First-principles data

NaLu2F7 (R-3m); DFT (r2SCAN); bulk modulus 70 GPa